Compound  Method  Remark  Result
YRh<sub>2</sub> on a GaAs(001) substrate  r²SCAN with HSE06 band edges  this method failed its lab check  Schottky barrier Φ<sub>n</sub> 0.36 eV; Schottky barrier Φ<sub>p</sub> 0.87 eV
cubic ZnS(110)/orthorhombic LaAsTe(001) heterostructure  r²SCAN+rVV10 with HSE06 band edges  -  valence band offset (ZnS relative to LaAsTe) -2.07 eV; conduction band offset (ZnS relative to LaAsTe) 0.87 eV
largely disordered HfPd on HfO<sub>2</sub>  r²SCAN  a learned potential made the glass; this method failed its lab check  Φ<sub>m</sub>,eff 3.715 eV
monoclinic Nb<sub>2</sub>O<sub>5</sub>(100) grown on tetragonal MoO<sub>2</sub>(101)  r²SCAN+rVV10  it rests on a soft mode; this method missed its lab check  total (electronic + ionic) out-of-plane dielectric constant of the film 39.5
cubic ZrB<sub>12</sub>(111)/hexagonal MoSe<sub>2</sub>(0001) Schottky contact  r²SCAN+rVV10 with HSE06 band edges  this method failed a lab check: a barrier's change between two metals on one substrate  Schottky barrier Φ<sub>n</sub> 1.22 eV; Schottky barrier Φ<sub>p</sub> 0.18 eV
crystalline Re<sub>3</sub>Zr on ZrO<sub>2</sub>, interfacial oxygen 4.5 nm⁻²  r²SCAN  a learned potential made the glass; this method failed its lab check  Φ<sub>m</sub>,eff 3.940 eV
P63/mmc PtSn(10-11) on Pmn21 Ag3PSe4(010)  r²SCAN+rVV10 with HSE06 band edges  this method failed a lab check: a barrier's change between two metals on one substrate  Schottky barrier Φ<sub>n</sub> 0.62 eV; Schottky barrier Φ<sub>p</sub> 0.71 eV
zinc-blende AlSb(110) grown on cubic Mg<sub>3</sub>NF<sub>3</sub>(100)  r²SCAN+rVV10  -  work of separation 0.74 J/m^2; d<sub>min</sub> (film–substrate) 1.97 Å; dipole-induced potential shift at the interface 2.06 eV